Crystal  Symmetry  Method  Shear modulus of elasticity [GPa]  Elastic modulus (E) [GPa]
Y2Hf2O5Se2  I4/mmm  r2SCAN+rVV10  57  149
MgCd7Te8  F-43m  r2SCAN+rVV10  13  37
Hf6Zr3O  Cmc21  DFT-r2SCAN  67  170
RhSe2Cl7  P2_1/c  r2SCAN+rVV10  6  16
potassium hexabromohafnate  Fm-3m  r2SCAN+rVV10  9  23
Hf3Zn3N  Fd-3m  r2SCAN+rVV10  98  243
CaAl4  I4/mmm  r2SCAN+rVV10  27  71
rock-salt lanthanum monosulphide  -  DFT-r2SCAN  41  107
Au6InAl2  I4/mmm  r2SCAN+rVV10  19  56
HoFeCo  Imma  DFT-r2SCAN  50  129
PtAg5  P-62m  DFT-r2SCAN  35  96
Mo3Te4  R-3  r2SCAN+rVV10  16  43
PdPb2  I4/mcm  DFT-r2SCAN  20  54
Ti4CN  Imma  DFT-PBEsol  52  140
Zn2SiO5  Imm2  r2SCAN+rVV10  31  84
ScMoO4  P-1  DFT-r2SCAN  78  205